Calculated properties

CsLiCd3O4 [Cm], (010) surface / r2SCAN meta-GGA / surface energy γ: 0.78 J m-2
cubic PbNi<sub>6</sub>Y<sub>12</sub> [Im-3] / r2SCAN meta-GGA / ρ<sub>calc</sub>: 5.82 g/cc / energy above the convex hull of competing phases: -8 meV per atom / cohesive energy: 4.59 eV atom⁻¹ / DOS(E<sub>F</sub>): 0.85 per eV per atom
tetragonal CdKAs [P4/nmm] / r2SCAN+rVV10 / B<sub>0</sub>: 33 GPa
cubic scandium monogermanide [Fm-3m] / r2SCAN meta-GGA / computed band gap: 0.00 eV